Calculations on LiTaO3 (space group R3c) (LiNbO3-type structure, in shear on (0001) along [1-100], other stresses relaxed) with HSE06 on r²SCAN geometries (remark: the same calculation in r2SCAN missed its lab check) yield an estimated ideal shear strength (ISS) at the peak strain from r2SCAN of 7.59 GPa.
With r²SCAN, we obtain for an ordered alloy with Be on 1 of 8 Al sites in AlN (space group P63mc) (wurtzite structure, neutral Al7BeN8 cell of symmetry P3m1, in shear on (10-10) along [-12-10], other stresses relaxed) (remark: not checked against measurements; earlier instabilities weren't tested) a theoretical shear strength at the first true-stress peak of 17.1 GPa, a γ_eng at τ_peak of 23.2 % and a Δτ_ideal/τ_ideal(pure host) of -14.0 %.
With RPBE, we obtain for Mo (space group Im-3m, cubic) ((112)[-1-11] shear at a constant hydrostatic pressure of 8 GPa, other stress components relaxed, stress and strain relative to the hydrostatic state) (remark: not checked against measurements) a theoretical shear strength at the first true-stress peak of 16.1 GPa and a γ_eng at τ_peak of 17.5 %.
With RPBE, we obtain for SrTiO3 (space group Pm-3m) (cubic perovskite structure, in shear on (001) along [100], other stresses relaxed) (remark: the same calculation in r2SCAN missed its lab check; in r2SCAN the structure is unstable, or nearly so, even before it's strained; earlier instabilities weren't tested) a theoretical shear strength at the first true-stress peak of 26.2 GPa.
Calculations on Ga2O3 (space group C2/m, monoclinic) (β-Ga₂O₃ prototype, setting b < c < a, β = 104°, shear in the (100)[00-1] slip system, other σij = 0) with r²SCAN (remark: this method missed its lab check) yield a theoretical shear strength at the first true-stress peak of 15.5 GPa and an ideal-strength-to-shear-modulus ratio of 0.183.
Calculations on SiC (space group P63mc, hexagonal) (4H polytype, pure shear stress on the (11-22) plane in the [11-2-3] direction) with r²SCAN (remark: this method missed its lab check) yield a theoretical shear strength at the first true-stress peak of 58.1 GPa and an ideal-strength-to-shear-modulus ratio of 0.304.
With r²SCAN, we obtain for NiAl (space group Pm-3m, cubic) ((110)[001] shear loading, all other σij = 0) (remark: this method missed its lab check; in r2SCAN an instability sets in before the peak) a theoretical shear strength at the first true-stress peak of 18.7 GPa and an ideal-strength-to-shear-modulus ratio of 0.141.
Calculations on Si (space group Fd-3m) (under a constant hydrostatic pressure of 4 GPa, in shear on (111) along [11-2], other stresses relaxed, stress and strain counted from the hydrostatic state) with HSE06 on r²SCAN geometries (remark: not checked against measurements; a rough estimate, from a coarse k-mesh) yield an estimated ideal shear strength (ISS) at the peak strain from r2SCAN of 8.61 GPa.